First-principles data

crystal; space group; system; theory; remark; E_surf [J/m²]
LaRhGe(110); I41md; 6.1 Å thick; HISS+SOC; doubtful: it includes the strain energy of another functional's geometry; 1.01
SnZnO2; Pm; (010) surface, 11.9 Å film; DFT (r2SCAN); -; 0.68
MgPd8(100); I4/mmm; 8.2 Å thick; hybrid DFT (HSE06); doubtful: it includes the strain energy of another functional's geometry; 1.58
Au3Sn2Sb(110); C2/c; 13.1 Å thick; DFT (PBEsol); -; 0.75
Ti4SbN2S; P-6m2; (11-20) surface, 6.4 Å film; PET-MAD-S 1.6 (machine-learned potential); -; 1.59
YAgSSe(0001); R-3m; 10.9 Å thick; HISS; doubtful: it includes the strain energy of another functional's geometry; 0.33
Pt5Zn4Ga(101); P4/mmm; 8.4 Å thick; rev-vdW-DF2; doubtful: it includes the strain energy of another functional's geometry; 1.79
iron indium selenide (FeIn2Se4); I-42m; (101) surface plane, 10.3 Å thick; DFT (PBEsol); -; 0.45
cesium uranate (Cs2UO4); I4/mmm; (100) surface plane, 10.9 Å thick; DFT (PBEsol); -; 0.50
Ba2IrNiZn6(11-20); R-3m; 9.9 Å thick; DFT (LDA); doubtful: it includes the strain energy of another functional's geometry; 1.41
ScZrSi; P4/nmm; (100) surface, 16.0 Å film; hybrid DFT (HSE06); doubtful: it includes the strain energy of another functional's geometry; 1.68
ScInSe2(11-20); R3m; 7.6 Å thick; DFT (PBEsol); -; 0.53
Hg2Zn3S5; Imm2; (100) surface, 7.8 Å film; DFT (PBEsol); -; 0.36
Ca4Au5In(110); P4/mmm; 5.0 Å thick; DFT (r2SCAN); -; 0.60
Nb3Al2C(001); P4132; 3.5 Å thick; DFT (LDA); doubtful: it includes the strain energy of another functional's geometry; 2.89
BaPtNiAl5(100); Imm2; 6.2 Å thick; DFT (r2SCAN); -; 1.26
baddeleyite-type hafnium oxide(110); -; 7.2 Å thick; r2SCAN+D3(BJ); -; 1.76
Hf4BiAsP2(11-20); P-6m2; 7.5 Å thick; hybrid DFT (HSE06); doubtful: it includes the strain energy of another functional's geometry; 1.65
CaPt2In(10-10); P63/mmc; 3.9 Å thick; mBEEF; doubtful: it includes the strain energy of another functional's geometry; 1.21
Co4Pt3Ni(010); Immm; 7.5 Å thick; EAM (force field); -; 2.49
CdHgSSe; P3m1; (11-20) surface, 6.4 Å film; DFT (PBEsol); -; 0.28
V7Mo2(100); C2/m; 4.5 Å thick; r2SCAN+D3(BJ)-ATM; doubtful: it includes the strain energy of another functional's geometry; 3.28
IrRh2In4(10-11); R-3m; 3.8 Å thick; r2SCAN+SOC; doubtful: it includes the strain energy of another functional's geometry; 1.26
Pd3Cu(0001); P63/mmc; 4.4 Å thick; PET-MAD-S 1.6 (machine-learned potential); -; 1.57